- zinc-blende CoO: HSE06 calculated energy band gap 2.36 eV
- hexagonal LuCu4In in P63mc, (21-30)-oriented surface: r2SCAN work function Φ 4.09 eV
- Na2Ca2(CO3)3 in Amm2: r2SCAN+rVV10 ΔH_f -2.28 eV per atom
- monoclinic Gd3SbO3 in C2/m, temperature: 300: Boltzmann equation in PBEsol (remark: without scattering by spins) average phonon thermal conductivity at 300 K from Boltzmann transport with the PBEsol functional 3.05 W m-1 K-1, lattice thermal conductivity along the least conductive direction at 300 K (BTE, PBEsol) 2.39 W m-1 K-1, ratio of highest to lowest directional lattice thermal conductivity at 300 K from the Boltzmann transport equation with PBEsol 1.77
- La3SnO in Pm-3m: the bands' velocities (r2SCAN, with PBEsol's spin-orbit correction) plasma frequency (r2SCAN, with any SOC correction) 4.67 eV
- rhombohedral Sr2Cu15Zn2 in R-3m: r2SCAN atomic volume 14.3 Å³ per atom
- Ca3AlSbO7 in I4mm: HSE06 with spin-orbit coupling CBM spin splitting (HSE06) 0.000 meV, HSE06+SOC band gap 3.74 eV, HSE06 spin splitting at the valence band maximum 0.000 meV, α_R (VBM, HSE06) 0.00 eV Å, Rashba parameter at the conduction band minimum (HSE06) 0.0249 eV Å, offset of the smallest direct gap above the band gap from the HSE06 hybrid functional with spin-orbit interaction 0.60 eV
- tetragonal CdAs2 in I4122: r2SCAN+D4 atomic volume 25.0 Å³ per atom
- monoclinic ZnSbO2Cl in P21/m: r2SCAN+rVV10 magnetic moment 0.00 μB per atom
- Sb4S3 in R-3m, (11-23) surface: r2SCAN+D4 E_surf 0.44 J/m2
- briartite (Cu2FeGeS4): Boltzmann equation in r2SCAN (remark: without scattering by spins) κ_L,max/κ_L,min at 300 K (r2SCAN, BTE) 1.04, lowest principal lattice thermal conductivity at 300 K from the phonon Boltzmann equation with r2SCAN force constants 9.06 W m-1 K-1, avg. lattice thermal conductivity (LTC) at 300 K with the r2SCAN meta-GGA 9.29 W m-1 K-1
- orthorhombic KGaO2 in Ima2: HSE06 calculated E_g (direct) 4.67 eV